First-principles data

crystal  space group  system  method  remark  result
single interstitial Ta atom in a-Ti$_{37}$Al$_{27}$C$_{36}$  -  initially placed in the largest voids and relaxed, averaged over sites  DFT (r2SCAN)  a learned potential made the glass  magnetic moment of Ta (at rest) 0.0 μB; distance from Ta to its nearest atom (at rest) 2.13 Å
4H-SiC  P6$_{3}$mc  Na substituting for Si, 2a site, CN = 4 (C), d$_{avg}$ = 1.88 Å  r²SCAN with HSE06 band edges  a further charge may be stable  highest stable charge 1 e; lowest stable charge -3 e